DFT results

When hexagonal MnGa₂Al₆ intermetallic [#190] is calculated with LDA (remark: doubtful: it includes the strain energy of another functional's geometry), the E − E(P6̄2m order, 0% unlike pairs) is 59.86 meV atom⁻¹.